DFT results

With PBEsol on rescaled r²SCAN geometries, we obtain for a free-standing 0.47 nm diameter [100] nanowire of Al₃Os₂ (space group I4/mmm, no. 139) (Al₂Os₂ per period, 4 atoms in total) (remark: the relaxation wasn't fully converged) a N(E_F) of 0.752 states/(eV atom).
Calculations on a free-standing 1.24 nm thick (111) film of TiSi2 (space group Fddd) (with a the shortest axis and c the longest, 20 atomic layers, both faces Si-terminated and cut 0.28 Å above the next Si layer, with 4.4 H atoms/nm² adsorbed in an ordered layer on the top face) with r²SCAN yield a DOS at E_F per conductor atom of 0.369 states/(eV atom).
With PBEsol + non-self-consistent spin-orbit coupling on rescaled r²SCAN geometries, we obtain for a free-standing 1.73 nm thick (010) film of ZrSi₂ (space group Cmcm, no. 63) (11 atomic planes, both surfaces ending in Si 2.14 Å above the adjacent Zr plane as cut) a N(E_F) of 0.487 states/(eV atom).
Calculations on randomly placed Zn atoms on W sites in W (space group Im-3m, no. 229) (6.0 defects per 100 lattice sites) with LDA on PBEsol geometries yield a N(E_F) of 0.46 states/(eV atom).
With GGA-PBEsol, we obtain for randomly placed S atoms on Rh sites in Rh (space group Fm-3m, no. 225) (5.8 defects per 100 lattice sites) (remark: many defects may have changed form on relaxing) a N(E_F) of 1.2 states/(eV atom).
Calculations on a free-standing 0.45 nm diameter [100] nanowire of Ta₂Si (space group I4/mcm, no. 140) (Ta₄Si₂ per period, 6 atoms in total) with PBEsol on rescaled r²SCAN geometries yield a N(E_F) of 1.03 states/(eV atom).
Calculations on a free-standing 2.04 nm diameter [100] nanowire of Ir (space group Fm-3m, no. 225) (88 atoms per period) with r²SCAN yield a N(E_F) of 1.08 states/(eV atom).
With r²SCAN, we obtain for a free-standing 1.3 nm thick (0001) film of TaN (space group P-6m2, no. 187) (ordered array of 6.7 fluorine adatoms per nm² on the upper face of 9 atomic layers ending in tantalum on both sides) (remark: a slightly lower magnetic state may exist) a DOS at E_F per conductor atom of 0.220 states/(eV atom).
Calculations on a free-standing 5.08 nm thick (110) film of AlIr (space group Pm-3m, no. 221) (thickness of 24 atomic planes) with RPBE on rescaled r²SCAN geometries yield a N(E_F) of 0.222 states/(eV atom).
Calculations on a free-standing 1.28 nm thick (0001) film of WC (space group P-6m2, no. 187) (ordered array of 6.8 oxygen adatoms per nm² on the upper face of 9 atomic layers ending in tungsten on both sides) with RPBE on rescaled r²SCAN geometries yield a DOS at E_F per conductor atom of 0.188 states/(eV atom).
Calculations on a free-standing 0.57 nm thick (001) film of TaP (space group I41md) (4 atomic layers, unlike faces with the top one Ta-terminated, with 9 O atoms/nm² adsorbed in an ordered layer on the top face) with r²SCAN yield a DOS at E_F per conductor atom of 0.284 states/(eV atom).
With GGA-PBEsol, we obtain for randomly placed Rh atoms on Cu sites in Al₂Cu (space group I4/mcm, no. 140) (11.9 defects per 100 lattice sites, i.e. 36% of the Cu sublattice) a N(E_F) of 0.40 states/(eV atom).
Calculations on randomly placed Ru atoms on Ta sites in Ta₂N (space group P-3m1, no. 164) (3.0 defects per 100 lattice sites, i.e. 5% of the Ta sublattice) with LDA on PBEsol geometries yield a N(E_F) of 0.41 states/(eV atom).
Calculations on a free-standing 3.1 nm thick (110) film of AlPt (space group P2₁3, no. 198) (54 atomic planes thick, aluminum outermost on each side, initially 0.65 Å from the aluminum–platinum plane beneath) with RPBE on rescaled r²SCAN geometries yield a N(E_F) of 0.249 states/(eV atom).
Calculations on a free-standing 0.58 nm diameter [10-10] nanowire of NbSi₂ (space group P6₂22, no. 180) (Nb₅Si₁₀ per period, 15 atoms in total) with PBEsol + non-self-consistent spin-orbit coupling on rescaled r²SCAN geometries (remark: partly reconstructed from the ideal cut) yield a N(E_F) of 0.521 states/(eV atom).
Calculations on randomly placed Cu atoms on Co sites in CoSi₂ (space group Fm-3m, no. 225) (5.8 defects per 100 lattice sites, i.e. 17% of the Co sublattice) with GGA-PBEsol yield a N(E_F) of 0.24 states/(eV atom).
With PBEsol + non-self-consistent spin-orbit coupling on rescaled r²SCAN geometries, we obtain for a free-standing 0.68 nm thick (100) film of HfN (space group Fm-3m, no. 225) (thickness of 3 atomic planes) a N(E_F) of 0.373 states/(eV atom).
With PBEsol + non-self-consistent spin-orbit coupling on rescaled r²SCAN geometries, we obtain for a free-standing 0.89 nm thick (0001) film of Re (space group P6₃/mmc, no. 194) (thickness of 4 atomic planes) a N(E_F) of 0.619 states/(eV atom).
Calculations on a free-standing 3.12 nm thick (111) film of AuAl2 (space group Fm-3m) (27 atomic layers, both faces Al-terminated and cut 0.87 Å above the next Au layer) with RPBE on rescaled r²SCAN geometries yield a N(E_F) of 0.575 states/(eV atom).
With r²SCAN on PBEsol geometries, we obtain for antisite disorder in AlCo (space group Pm-3m, no. 221) (chemical long-range order 0.00 (1 ordered, 0 random), spin-polarized from a ferromagnetic start) (remark: the lattice partly rebuilt itself on relaxing; a cell changed shape, which a film might not allow; this functional tends to overestimate metals' moments) a N(E_F) of 0.55 states/(eV atom) and a per-atom energy increase over the pristine crystal of 0.369 eV per atom.
With GGA-PBEsol, we obtain for randomly placed As atoms on Cu sites in Cu (space group Fm-3m, no. 225) (2.9 defects per 100 lattice sites) a N(E_F) of 0.29 states/(eV atom).
With GGA-PBEsol, we obtain for structurally amorphous Ni₃₆Al₂₄C₄₀ (quenched from the melt) (remark: some light atoms bonded to each other; not fully relaxed; a learned potential made the glass) a DOS at the Fermi level of 0.31 states/(eV atom).
With LDA on PBEsol geometries, we obtain for structurally amorphous Co₃₅Ti₆₅ (rapid quench from the liquid, moments initialised ferromagnetically) (remark: a learned potential made the glass) a DOS at the Fermi level of 1.2 states/(eV atom).
With r²SCAN on PBEsol geometries, we obtain for structurally amorphous Ti₇₂C₁₈N₁₀ (quenched from the melt) (remark: a learned potential made the glass) a DOS at the Fermi level of 0.79 states/(eV atom).
With r²SCAN, we obtain for a free-standing 1.18 nm thick (100) film of AlMo₃ (space group Pm-3n, no. 223) (9-layer slab, Al/Mo-terminated on both sides) a N(E_F) of 0.699 states/(eV atom).
Calculations on a free-standing 0.76 nm thick (111) film of CoSi (space group P2₁3, no. 198) (top surface Co-terminated (cut 0.71 Å above the next Si layer), bottom surface different, 12 atomic layers, ordered Cl coverage of 3 nm⁻² on the top surface only) with r²SCAN (remark: magnetic here, unlike the bulk, perhaps spuriously; functionals differ widely on its moments) yield a DOS at E_F per conductor atom of 0.210 states/(eV atom).
With r²SCAN on PBEsol geometries, we obtain for randomly placed Rh atoms on Ta sites in Ta (space group Im-3m) (12.0 per 100 lattice sites) a N(E_F) of 0.85 states/(eV atom).
Calculations on a free-standing 3.05 nm thick (112) film of Al3Hf (space group I4/mmm) (D022 structure, 13 atomic layers) with r²SCAN yield a N(E_F) of 0.336 states/(eV atom).
With r²SCAN on PBEsol geometries, we obtain for randomly placed F atoms on Al sites in Al (space group Fm-3m, no. 225) (5.8 defects per 100 lattice sites) (remark: many defects may have changed form on relaxing) a N(E_F) of 0.35 states/(eV atom).
Calculations on a free-standing 3.02 nm thick (0001) film of MoP (space group P-6m2, no. 187) (ordered array of 5.5 nitrogen adatoms per nm² on the upper face of 19 atomic layers ending in molybdenum on both sides) with r²SCAN yield a DOS at E_F per conductor atom of 0.461 states/(eV atom).
Calculations on a free-standing 0.85 nm thick (11-20) film of IrAl₃ (space group P6₃/mmc, no. 194) (thickness of 4 atomic planes) with PBEsol + non-self-consistent spin-orbit coupling on rescaled r²SCAN geometries yield a N(E_F) of 0.278 states/(eV atom).
With PBEsol + non-self-consistent spin-orbit coupling on rescaled r²SCAN geometries, we obtain for a free-standing 0.46 nm diameter [110] nanowire of Pt₂Si (space group I4/mmm, no. 139) (Pt₄Si₂ per period, 6 atoms in total) (remark: partly reconstructed from the ideal cut) a N(E_F) of 0.377 states/(eV atom).